Calculated properties

MACE-MPA-0 (machine-learned potential) gives WCo2Al (Fm-3m) (remark: without LO-TO splitting) a highest-frequency Γ mode without LO–TO splitting of 317 cm^-1.

vdW-DF2 gives L11 CuNi (R-3m) a magnetic moment per atom of 0.10 μB per atom.

r2SCAN predicts that BeAl2P2S (P-6m2) has a mass per unit volume of 2.337 g/cm^3, an average nearest-neighbour interatomic distance of 2.239 Å, a lattice parameter a of 3.720 Å, a lattice parameter c of 9.307 Å and a mean bond length between the Al site and its 6 nearest neighbours of 2.541 Å.

r2SCAN gives V2CN (P4/mmm) (-2.4% biaxial strain in the (110) plane, other dimensions held) (remark: without LO-TO splitting) a highest-frequency Γ mode without LO–TO splitting of 681 cm^-1.

PET-OMat-S (machine-learned potential) predicts that cuprite (Cu2O) (+4.5% [001]/[110] shear strain) has a min. optical phonon freq. at Γ (imag. as negative) of 53.29 cm^-1.

revPBE gives NiPd (R-3m) (uniaxial [11-20] strain of -1.5%) a calculated band gap E_g of 0.00 eV.

LDA gives AlAuCo (Pm) (at p = 2.5 GPa) a density of electronic states g(E) within roughly 0.4 eV on either side of the Fermi level of 0.932 states/eV per atom, an electron spin polarization in an energy window around E_F of -48.58 % and a highest spin magnetic moment among all atomic sites of 1.015 μB.

PBE+D3(BJ) gives HfSn3S8 (C2/m) (+1.5% biaxial strain in the (100) plane, other dimensions held) a harmonic average of the effective mass of holes over crystal directions of 0.540 m0, an elastic strain energy of 4.574 meV per atom and a direction-averaged in-plane stress σ_ip (positive for tension) of 2.196 GPa.